When CaLa2Se4 [I-42d] is calculated with r²SCAN+rVV10, the mean atomic volume is 26 Å³ per atom.

We ran r²SCAN+rVV10 on NaAg4F5 [I4/m] and found that its mass per unit volume is 6.83 g/cm^3, its energy above the convex hull of competing phases is 8 meV/atom and its cohesive energy per atom is 3.35 eV atom⁻¹.

When NbW2B4 [Immm] is calculated with r2SCAN, the mean atomic volume is 10 Å³ per atom.

When NiIn2O4 [Imma] is calculated with HSE06, the enthalpy of formation is -1.6 eV atom⁻¹.

When Zr2FeCo3 [R-3m] is calculated with r2SCAN, the enthalpy of formation is -0.2 eV atom⁻¹.

We ran r²SCANh on Al2SiSe [I-42d] and found that its calculated band gap is 1.9 eV.

We ran HSE06 on Ca2V3O8 [C2/m] and found that its εs is 23.

We ran r²SCAN+rVV10, against HSE06's band edges on the point defect S_Ge in Bi2Ge2S5 [P-3m1] and found that its depth of the donor charge transition level from the CBM is 0.82 eV, its acceptor ionisation energy (EA − EV) is 0.17 eV and its deepest defect level measured from the nearest band edge is 0.17 eV.

When PrIrCl [P-3m1] is calculated with r²SCAN+D4, the shear modulus μ is 16 GPa and the Young's modulus (Y) is 44 GPa.

When Ga2GeO4(OH)2 [Pna21] is calculated with r2SCAN, the enthalpy of formation is -1.7 eV atom⁻¹.

When Pt4Au5 [I4/mmm] is calculated with r2SCAN, the calculated band gap is 0.0 eV.

We ran RPBE on a (11-20) slab of AgCuGa2O4 [P-6m2] and found that its E_ads(N) from RPBE is 2.46 eV.

We ran r²SCAN+U (on a learned potential's structures, which DFT didn't relax again where its forces were small, with any size correction from that potential's own relaxations) on Co3Al2Si3O12 garnet and found that its migration energy Em of Cu_i along the easiest route is 1.233 eV.

When NbPtSi [Pnma] is calculated with r2SCAN, the bulk modulus K is 231 GPa.

We ran the study of adsorption in HSE06 (starting from r²SCAN's structures) on a (213) slab of Cr5B3 [I4/mcm] and found that its DFT-HSE06 adsorption energy of atomic hydrogen is -1.13 eV.

When Rb3AuSn4 [Pmmn] is calculated with r²SCAN, harmonic, the r2SCAN frequency of the lowest optical mode at Γ (negative values denote imaginary frequencies) is 20 cm^-1, the ω_max(Γ) (r2SCAN, no LO-TO splitting) is 183 cm^-1, the r2SCAN frequency of the softest cell-doubling mode (imaginary shown as negative) is 14 cm^-1, the wavenumber of the largest imaginary mode at the r²SCAN level (written as negative, 0 if absent) is 0 cm^-1, the maximum phonon frequency (r2SCAN) is 183 cm^-1 and the phonon DOS centroid (r2SCAN) is 80 cm^-1.